First-principles data

compound; symmetry; case; functional; remark; result
iridium; Fm3̄m; randomly distributed substitutional Ru on Ir sites, 25.0 defects per 100 lattice sites; r²SCAN on PBEsol geometries; -; "rough proportion of the projected density of states (PDOS) at the Fermi energy due to iridium 71 %; rough proportion of the projected density of states (PDOS) at the Fermi energy due to ruthenium 29 %"
added Ag atom in a-Ir₄₅Ta₅₅; -; atom relaxed after insertion at the largest voids, unweighted mean over sites; PBEsol on r²SCAN geometries; "not checked against measurements; a learned potential made the glass; other atoms move most in some hops"; transition-state solution energy for the easiest hop, relative to bulk silver 3.17 eV
H-covered GaN(101̄0) at a coverage of 6.1 H atoms/nm², starting from the clean surface; -; surface unit cell of 0.99 nm²; rev-vdW-DF2//r²SCAN+rVV10; -; modification-induced vacuum level shift, measured against the potential deep inside the slab -0.14 eV
the aqueous cleavage of the Si-C bond of Si(OH)3-CH3 (a cluster model of a low-k organosilicate) by HF; -; 2 further explicit waters, etchant at 1 mol/L, an alternative to the lowest path found, associative path; LC-ωPBE-D3(BJ)/SMD//B3LYP-D4; this method missed its lab check; activation free energy at 25 °C (largest rise from the reactants or any earlier minimum) 176.8 kJ mol⁻¹
bare Ru(0001) slab; -; "Cl atom (in Cl3Si; bonded to Si) of the adsorbed product of the step SiCl4 → SiCl3* + Cl*, coverage 0.99 × 10¹⁴ cm⁻²"; RPBE ΔSCF on r²SCAN+rVV10 geometries; "its lab check passed, but had no case like this; the product may have lower forms"; Cl 2p3/2 core-level binding energy relative to E_F (calibrated against one experimental peak) 199.15 eV
zircon-type ZrSiO₄; -; La atom occupying a Zr lattice site next to a F atom occupying an O lattice site, charge +1, spin 1/2, about C1 symmetry, nucleus: O with 1 Si at 1.65 Å and 1 Zr at 2.11 Å, with the most spin; DD-PBE0 on HSE06 geometries; the defect's images may have set the spin's place; "isotropic hyperfine interaction with the oxygen-17 nucleus -58.5 MHz; uniaxial hyperfine constant b of the oxygen-17 nucleus (A∥ = a + 2b) -90.7 MHz; ¹⁷O quadrupolar coupling constant C_Q -9.25 MHz; net unpaired spin inside the atomic Voronoi polyhedron 0.556 electrons"
reaction Hf(N(CH3)2)3(NH)* → Hf(N(CH3)2)2(NH)* + N(CH3)2* on Hf/N-terminated HfN(100); -; -; rev-vdW-DF2; this method puts whole depositions too far uphill; reaction energy relative to isolated adsorbed species, without coadsorbate interactions 0.49 eV
reaction Ti(N(CH3)2)4* → Ti(CH3NCH2)(N(CH3)2)3* + H* on Si-terminated C54-TiSi2(111) precovered with 8.8 Cl per nm²; -; 1.82 nm² surface supercell; harmonic transition-state theory on rev-vdW-DF2; "this method missed its lab check on clean surfaces' barriers; the layer has a lower arrangement that the search missed; the surface itself rearranges; the layer rearranges into a higher form than its reference, and a lower one may exist; may include a further rebuilding of the surface; may be too fast, as any rise to the separated fragments isn't counted"; common logarithm of the reaction probability per surface collision from the gas phase at 300 °C, layer blocking not included -16.9
anatase (titanium dioxide); -; Ge atom occupying a Ti lattice site, total spin moment of 1 μB in the +1 charge state and 0 μB in the 0 charge state; r2SCAN; "one charge would lose its carrier to a band; the host also self-traps holes; such energies were too low in their lab check"; E_opt (vertical), hole photoionization to the valence band from charge +1 1.01 eV
single titanium adatom on platinum (111) subjected to 3% in-plane biaxial compression; -; -; transition-state theory on RPBE with r²SCAN+rVV10's prefactor; not checked against measurements; "k_hop per path along the easiest direction (T = 25 °C) 6.7e+09 s⁻¹; k_hop per path along the easiest direction (T = 100 °C) 2.4e+10 s⁻¹; k_hop per path along the easiest direction (T = 250 °C) 1.1e+11 s⁻¹"
wurtzite aluminum nitride; -; Ti atom occupying an Al lattice site next to a Ca atom occupying an Al lattice site, charge +1, spin 1/2, about C1 symmetry, nucleus: N with 4 Al at 1.85 to 1.90 Å, 2.79 Å from the atom with the most spin; r²SCAN on HSE06 geometries; -; "¹⁴N nuclear quadrupole coupling constant 0.10 MHz; net unpaired spin inside the atomic Voronoi polyhedron 0.057 electrons"
interstitial N near the interface of SiO2 on Si3N4; -; 1.1 Å into the amorphous SiO2 from interface 2, bonded to 1 N + 1 Si at charge +1, bonded to 3 Si at charge -3, Fermi level at the VBM of amorphous Si3N4, against N2 molecules; HISS; "one site in one model; includes a wider rearrangement of the stack; the defect moves or rebonds away from this site; not converged with the cell's size; an unsure charge correction; not checked against measurements"; E_f (q = -3) 11.09 eV
β-silicon carbide; -; Pt atom occupying a Si lattice site, total spin moment of 0 μB in the +2 charge state and 1 μB in the +1 charge state; HSE06; the same atoms are lower as another defect; "(2+/+) thermodynamic transition level above the valence band edge 0.69 eV; (2+/+) thermodynamic transition level below the conduction band edge 1.54 eV"
an O vacancy with added Cl near the interface of amorphous La2O3 on amorphous SiO2; -; 1.8 Å into the amorphous La2O3 from interface 1; HISS; "one site in one model; the glass itself may hold the carrier; includes a wider rearrangement of the stack; the same calculation in HSE06 missed its lab check"; "Fermi level above the amorphous La₂O₃ VBM at which charge states +1 and 0 have equal formation energy 5.06 eV; Fermi level above the amorphous La₂O₃ VBM at which charge states 0 and -1 have equal formation energy 5.06 eV"
adsorbate-free Au(111) surface; -; ordered monolayer of C6H6O (R-OH → RO* + ½ H2, R = phenyl); rev-vdW-DF2; "not checked against measurements; without the herringbone reconstruction; a small difference, which magnifies errors"; "ΔE_rxn per additional molecule for a coverage change from 3.43 to 3.92 nm⁻² (exothermic if negative) 0.4 eV; ΔE_rxn per additional molecule for a coverage change from 3.92 to 4.58 nm⁻² (exothermic if negative) 0.7 eV"
interstitial H near the Al₂O₃–InP(001) interface (In-terminated InP); -; 4.4 Å into the amorphous Al2O3 from interface 1, the upper cation-terminated (001) face of InP against Al2O3, bonded to 1 O at charge +1, bonded to 2 Al at charge -1; TASK; "one site in one model; a metastable level in HSE06; the same calculation in HSE06 missed its lab check"; energy of the 0/-1 transition level relative to the valence-band edge of InP 0.34 eV
bixbyite In2O3; Ia-3; Mo on In's site next to interstitial O, charge 0, spin 1/2, on the In site with 6 O at a mean 2.19 Å, about C1 symmetry, nucleus: O with 1 Mo at 1.80 Å and 2 In at 2.21 to 2.30 Å, part of the defect, 1.8 Å from the atom with the most spin; DD-PBE0 on HSE06 geometries; -; "isotropic hyperfine interaction with the oxygen-17 nucleus 3.92 MHz; uniaxial hyperfine constant b of the oxygen-17 nucleus (A∥ = a + 2b) 5.00 MHz; ¹⁷O quadrupolar coupling constant C_Q 3.73 MHz; net unpaired spin inside the atomic Voronoi polyhedron -0.020 electrons"
hydroxylated (101) face of α-cristobalite SiO₂ with 4.9 OH nm⁻² present as single silanols; -; "band of the Zr-O stretch of OH bonded to Hf and Zr (mixed with the Hf-O stretch of O bonded to Hf and Zr; one mode per cell) at the reacting site after the step Zr-O-H* + Hf(NMe2)4 → Zr-O-Hf(NMe2)3* + HNMe2 (earlier: ZrCl4 binds at O-H and loses Cl as HCl, then H2O replaces the grafted group's Cl with OH, releasing HCl (three times)), 1.6 nm² supercell"; r²SCAN+rVV10; "the product may have lower forms; less sure, as it couples to atoms that were held"; contrib. of named motion to band 34 %
β-gallium oxide; C2/m; Ga-site vacancy next to a Ti atom occupying a Ga lattice site, charge +1, spin 1/2, on the Ga site with 4 O at a mean 1.84 Å and the Ga site with 4 O at a mean 1.84 Å, about C2 symmetry, nucleus: Ga with 6 O at 1.92 to 2.10 Å, 1.99 Å from the atom with the most spin, mean of 4 alike; PBEsol on HSE06 geometries; "the ground state is unsure; may be spin-contaminated; the isotropic part lacks core polarization"; "Fermi contact term for ⁶⁹Ga -91.5 MHz; ⁶⁹Ga anisotropic hyperfine parameter b (A∥ = a + 2b) -0.53 MHz"
dissociation of adsorbed Mo(CO)₂ into adsorbed Mo(CO) and CO on the Si-terminated Mo₅Si₃(110) surface; -; -; RPBE//rev-vdW-DF2; this method puts whole depositions too far uphill; reaction energy relative to isolated adsorbed species, without coadsorbate interactions 0.05 eV
In-site Al near the a-Al₂O₃/a-In₃GaZn₂O₈ interface; -; 2.3 Å deep in the a-In₃GaZn₂O₈ layer measured from interface 1, bonded to 5 O; HSE06; "one site in one model; a metastable level; the glass itself may hold the carrier; this method missed its lab check; includes rebonding"; "charge transition level above the a-In₃GaZn₂O₈ VBM for +1 → 0, at the fixed geometry of the initial charge state 2.16 eV; lattice relaxation energy following the vertical +1 → 0 transition 1.27 eV; mass-weighted displacement ΔQ between charge states +1 and 0 9.1 amu^½ Å"
m-hafnium oxide; -; Fe interstitial defect, net charge: +2, number of unpaired electrons: 2; PBEsol; sensitive to a small gap between the defect's levels; "radial force constant k_r between Fe and each of its 4 nearest O neighbours 11.0 eV/Å²; radial force constant k_r between Fe and each of its 2 nearest Hf neighbours 7.1 eV/Å²"
amorphous In-Zn oxide (In:Zn = 1:2); -; "Zn atom (bonded to 4 O; 3.01 Å from the defect) at an O vacancy (charge +2; the missing O was bonded to 1 In and 3 Zn; nearest metals Zn at 2.3 Å, In at 2.4 Å, Zn at 2.8 Å, Zn at 2.9 Å and Zn at 3.0 Å)"; LAK on r²SCAN geometries; "such values missed their lab check; a learned potential made the glass"; ⁶⁷Zn quadrupolar coupling constant C_Q -18.4 MHz
molybdenum; Im3̄m; periodically ordered alloy containing 1 In_Mo per 16 Mo lattice sites, neutral Mo₁₅In supercell, space group Pm-3m; PBEsol; -; average lattice parameter a referred to the host unit cell 3.148 Å